When hydrogen adatom on hydrogen-precovered rhodium (211) (11.2 × 10¹⁴ preadsorbed atoms/cm²) (surface cell area 1.78 nm²) is calculated with optB88-vdW//rev-vdW-DF2 (remark: the same calculation in rev-vdW-DF2 missed its lab check on clean surfaces; the clean surface's cell may differ in width), the ΔΔE_ads vs. clean surface (positive = weaker binding) is 0.13 eV.
We ran r2SCAN+rVV10//rev-vdW-DF2 on adsorbed SiH3N(CH3)2 on Si-terminated NbSi2(10-12) carrying 6.5 pre-adsorbed Br per nm² (surface cell area 1.53 nm²) (remark: the same calculation in rev-vdW-DF2 missed its lab check on clean surfaces; the surface itself rearranges; an adsorbed state may be short-lived; it may split as it lands; it binds differently on the clean surface) and found that its ΔΔE_ads vs. clean surface (positive = weaker binding) is 1.43 eV.
When O3 adsorbed on the (111) surface of iridium precovered with 1.9 hfac per nm² (1.61 nm² cell, hfac: hexafluoroacetylacetonate) is calculated with r2SCAN+rVV10//rev-vdW-DF2 (remark: the same calculation in rev-vdW-DF2 missed its lab check on clean surfaces; the layer rearranges into a higher form than its reference, and a lower one may exist; an adsorbed state may be short-lived; it may split as it lands; the clean surface was searched harder than the layer; the clean surface's cell may differ in width), the ΔΔE_ads vs. clean surface (positive = weaker binding) is 0.04 eV.
When HCHO* on PhEt-covered Ru(0001) (1.3 PhEt nm⁻²) (1.59 nm² cell, PhEt: ethylbenzene) is calculated with RPBE//rev-vdW-DF2 (remark: the same calculation in rev-vdW-DF2 missed its lab check on clean surfaces; the clean surface's cell may differ in width), the ΔΔE_ads vs. clean surface (positive = weaker binding) is 0.08 eV.
We ran RPBE//rev-vdW-DF2 on MoCl4 adsorbed on Mo(321) with an O precoverage of 10.8 nm⁻² (surface cell area 1.11 nm²) (remark: the same calculation in rev-vdW-DF2 missed its lab check on clean surfaces; the layer rearranges into a higher form than its reference, and a lower one may exist; it may split as it lands; an adsorbed state may be short-lived) and found that its ΔΔE_ads vs. clean surface (positive = weaker binding) is 2.56 eV.
When Si3H8* on Co/Si-terminated CoSi(100) precovered with 3.4 CO/nm² (surface cell area 1.17 nm²) is calculated with RPBE//rev-vdW-DF2 (remark: the same calculation in rev-vdW-DF2 missed its lab check on clean surfaces; it may split as it lands; an adsorbate has partly split; an adsorbed state may be short-lived), the ΔΔE_ads vs. clean surface (positive = weaker binding) is 1.16 eV.
When IrCl(CO)3 adsorbed on Si-terminated IrSi(011) (axes b < a < c) precovered with 3.8 N(CH3)2 per nm² (surface cell area 1.57 nm²) is calculated with optB88-vdW//rev-vdW-DF2 (remark: the same calculation in rev-vdW-DF2 missed its lab check on clean surfaces; it may split as it lands; an adsorbed state may be short-lived; it binds differently on the clean surface), the ΔΔE_ads vs. clean surface (positive = weaker binding) is 0.62 eV.
When SiH2Cl adsorbate on tetragonal MoSi2(112) (Si termination) precovered with C6H6 at 1.8 nm⁻² (surface cell area 1.65 nm²) is calculated with RPBE//rev-vdW-DF2 (remark: the same calculation in rev-vdW-DF2 missed its lab check on clean surfaces; an adsorbed state may be short-lived; the clean surface's cell may differ in width), the ΔΔE_ads vs. clean surface (positive = weaker binding) is 0.31 eV.